According to r2SCAN meta-GGA, a (10-1) slab of monoclinic Rb3K(BF4)4 [P2_1/m] has a surface energy of 0.19 J/m2.

At the r2SCAN meta-GGA level, a (10-10) slab of hexagonal Ca7Ni13 [P-6m2] shows a surface energy of 1.14 J/m2.

At the r²SCAN+rVV10 level, a (103) slab of tetragonal MgHgZn2Te4 [I-4] shows a surface energy of 0.51 J/m2.

At the r2SCAN meta-GGA level, a (10-11) slab of hexagonal CoNi6Ga [P-6m2] shows a surface energy of 2.15 J/m2.

At the r2SCAN meta-GGA level, a (010) slab of orthorhombic Li2Fe2Ru2O9 [Pbcn] shows a surface energy of 1.20 J/m2.

At the r2SCAN meta-GGA level, a (001) slab of monoclinic Fe9Al13Ge2 [P2/m] shows a surface energy of 1.38 J/m2.

At the r²SCAN+rVV10 level, a (112) slab of tetragonal HgGeSb2 [I-42d] shows a surface energy of 0.48 J/m2.

At the DFT (PBEsol) level, a (0001) slab of hexagonal TiMnGe [P-62m] (treated as non-magnetic) shows a surface energy of 2.71 J/m2.

According to r2SCAN meta-GGA, a (116) slab of tetragonal NbTc2 [I4/mmm] has a surface energy of 2.78 J/m2.

According to r²SCAN+U, the (01-12) surface of Mn2FeRuO6 [R3] (remark: may be polar) has a surface energy of 1.29 J/m2.

At the r²SCAN+rVV10 level, a (13-41) slab of rhombohedral BaCl2 (barium chloride) [R-3m] shows a surface energy of 0.29 J/m2.

At the r2SCAN meta-GGA level, a (12-1) slab of monoclinic Cu3Ti2TaO8 [P2/m] shows a surface energy of 0.70 J/m2.